At the r2SCAN+rVV10 level, Mg<sub>2</sub>CdSe<sub>3</sub> [Cc] shows a calculated energy band gap of 2.5 eV.
According to r2SCAN, Ba<sub>2</sub>BiSbO<sub>6</sub> [Fm-3m] has a calculated energy band gap of 2.2 eV.
At the r2SCAN level, Mg<sub>14</sub>CdZnO<sub>16</sub> [Pmmm] shows a calculated energy band gap of 3.1 eV.
At the r2SCAN+rVV10 level, CsSmS<sub>2</sub> [R-3m] (remark: 4f levels left out) shows a calculated energy band gap of 2.4 eV.
At the r2SCAN+U level, CaMn<sub>3</sub>V<sub>4</sub>O<sub>12</sub> [C2/m] shows a calculated energy band gap of 0.0 eV.
According to r2SCAN, Rb3SnF7 [Cm] has a calculated energy band gap of 5.1 eV.
At the r2SCAN level, SrHfF<sub>6</sub> [P2<sub>1</sub>/c] shows a calculated energy band gap of 8.1 eV.
At the r2SCAN level, AgSi2BO6 [C2/c] shows a calculated energy band gap of 3.2 eV.